Calculated properties

SnSe2 in Fd-3m, conduction electrons / r2SCAN+SOC (remark: The undoped crystal's own electrons and holes change the coefficient by 10 μV/K or more up to 10¹⁸ per cm³ at 600 K and up to 10¹⁹ at 900 K, and the second set's often at heavier doping and lower temperature too. Those values hang on the gap, and on giving electrons and holes the same relaxation time. r2SCAN usually makes a gap too narrow. HSE06 gives these bands a gap of 0.92 eV) / Seebeck coefficient at 900 K (doping 1e+18 per cm³) -183 μV/K / Seebeck coefficient at 900 K (doping 1e+19 per cm³) -261 μV/K / Seebeck coefficient at 900 K (doping 1e+20 per cm³) -214 μV/K / Seebeck coefficient at 900 K (doping 1e+21 per cm³) -70 μV/K
rutile PtO2 in P42/mnm, electrons / r2SCAN+SOC (remark: The undoped crystal's own electrons and holes change the coefficient by 10 μV/K or more up to 10²¹ per cm³ at 300 K, up to 10²¹ at 600 K and up to 10²¹ at 900 K, and the second set's often at heavier doping and lower temperature too. Those values hang on the overlap, and on giving electrons and holes the same relaxation time. r2SCAN can close a real gap. HSE06 gives these bands a gap of 0.74 eV) / Seebeck coefficient at 900 K (doping 1e+18 per cm³) -56 μV/K / Seebeck coefficient at 900 K (doping 1e+19 per cm³) -56 μV/K / Seebeck coefficient at 900 K (doping 1e+20 per cm³) -59 μV/K / Seebeck coefficient at 900 K (doping 1e+21 per cm³) -77 μV/K